{"compound": "Ni at the Σ7(321)[1̄11] symmetric tilt GB in fcc Rh", "system": "substituting for Rh, 1.23 solute atoms per nm²", "method": "LDA + Landauer transport", "remark": "the same calculation in r2SCAN missed its lab check on pure metals' clean boundaries; what a magnetic solute adds depends strongly on the functional; the functionals differ on the solute's moment; may not be converged; its magnetic state is unsure", "excess specific resistance relative to the clean boundary [fΩ m²]": -0.012, "ASR (area-specific resistance) [fΩ m²]": 0.493, "average reflection probability R [%]": 53.1, "Landauer G/A [×10¹⁵ S/m²]": 1.077}
{"compound": "Ru at the Σ5(001) twist GB in fcc Ir", "system": "substituting for Ir, 2.71 solute atoms per nm²", "method": "PBEsol+SOC + Landauer transport", "remark": "the same calculation in r2SCAN missed its lab check on pure metals' clean boundaries; may not be converged", "excess specific resistance relative to the clean boundary [fΩ m²]": 0.024, "ASR (area-specific resistance) [fΩ m²]": 0.636, "average reflection probability R [%]": 55.0, "Landauer G/A [×10¹⁵ S/m²]": 0.8648}
{"compound": "Ru at the Σ3 (111)[1-10] symmetric tilt grain boundary in bcc W", "system": "substituting for W, 5.75 solute atoms per nm²", "method": "PBEsol + Landauer transport", "remark": "the same calculation in r2SCAN missed its lab check on pure metals' clean boundaries; may not be converged", "excess specific resistance relative to the clean boundary [fΩ m²]": 0.64, "ASR (area-specific resistance) [fΩ m²]": 2.05, "average reflection probability R [%]": 65.5, "Landauer G/A [×10¹⁵ S/m²]": 0.3203}
{"compound": "CsCl-type NiAl bicrystal with W-for-Al substitution at its Σ5 (210)[001] symmetric tilt boundary", "system": "2.73 solute atoms per nm²", "method": "PBEsol + Landauer transport", "remark": "the same calculation in r2SCAN missed its lab check on pure metals' clean boundaries; may not be converged", "excess specific resistance relative to the clean boundary [fΩ m²]": 0.434, "ASR (area-specific resistance) [fΩ m²]": 1.22, "average reflection probability R [%]": 55.4, "Landauer G/A [×10¹⁵ S/m²]": 0.4554}
{"compound": "Ni impurity in a Σ3(110) twist boundary of BCC Mo", "system": "substituting for Mo, 1.19 solute atoms per nm²", "method": "LAK + Landauer transport", "remark": "the same calculation in r2SCAN missed its lab check on pure metals' clean boundaries; may not be converged", "excess specific resistance relative to the clean boundary [fΩ m²]": 0.047, "ASR (area-specific resistance) [fΩ m²]": 0.839, "average reflection probability R [%]": 48.3, "Landauer G/A [×10¹⁵ S/m²]": 0.5754}